CH3N(CH3)CH2C(CH3)O adsorbed on the Al-terminated θ-CuAl2(001) surface was studied in RPBE//rev-vdW-DF2 (remark: the same calculation in rev-vdW-DF2 missed its lab check on binding energies), where its adsorption free energy in the harmonic approximation at 200 °C and 10 Pa equals 0.23 eV, its adsorption free energy in the harmonic approximation at 300 °C and 10 Pa equals 0.56 eV and its adsorption free energy in the harmonic approximation at 400 °C and 10 Pa equals 0.88 eV. Within RPBE//rev-vdW-DF2, MoH2Cp2 adsorbed on Mo(111) (remark: the same calculation in rev-vdW-DF2 missed its lab check on binding energies; some starts fell apart, so it may be short-lived) is found to have an adsorption free energy in the harmonic approximation at 200 °C and 10 Pa of -0.16 eV, an adsorption free energy in the harmonic approximation at 300 °C and 10 Pa of 0.13 eV and an adsorption free energy in the harmonic approximation at 400 °C and 10 Pa of 0.41 eV.